CaSnTe2 [P4/nmm], temperature: 300, bands: hse06, carriers: holes, doping: 19 by phonons at Γ and the response to a field (r²SCAN+rVV10) → ħω_po 16 meV
monoclinic AgAs2 [P21/c], temperature: 600, carriers: electrons, doping: 19 by r2SCAN → ħω_po 11 meV, longitudinal elastic constant supplied to AMSET 86 GPa
karrooite (MgTi2O5) [Cmcm], temperature: 300, carriers: holes, doping: 19 by r2SCAN → ħω_po 83 meV, longitudinal elastic constant supplied to AMSET 284 GPa
cubic Hf3N4 [I-43d], temperature: 300, carriers: electrons, doping: 19 by r2SCAN → ħω_po 74 meV, longitudinal elastic constant supplied to AMSET 398 GPa
alpha-stannous tungstate by phonons at Γ and the response to a field (r²SCAN) → ħω_po 54 meV
monoclinic KBaBiUO7 [P21/m] by phonons at Γ and the response to a field (r²SCAN) → ħω_po 42 meV
Th3Sb4 [I-43d], temperature: 600, carriers: electrons, doping: 19 by r2SCAN → ħω_po 19 meV, longitudinal elastic constant supplied to AMSET 141 GPa
hexagonal GeSb2Te4 [R-3m], temperature: 600, bands: hse06, carriers: holes, doping: 19 by phonons at Γ and the response to a field (r²SCAN+rVV10) → ħω_po 17 meV
β′-molybdenum(VI) oxide, temperature: 900, bands: hse06, carriers: electrons, doping: 19 by phonons at Γ and the response to a field (r²SCAN) → ħω_po 79 meV